{"compound": "Rh2ZnIn", "space_group": "Fm-3m", "method": "DFT-r2SCAN", "E_f [eV atom⁻¹]": -0.51}
{"compound": "Cu2ZnAl", "space_group": "Pmm2", "method": "DFT-r2SCAN", "unscreened intraband plasma energy [eV]": 7.94, "minimum unscreened ħω_p over polarizations [eV]": 7.62, "position of the lowest plasmon resonance [eV]": 15.35, "α_s (opaque sample) [%]": 29, "daylight transmission at 10 nm thickness [%]": 20, "spectral width of the hyperbolic regime [eV]": 0.00}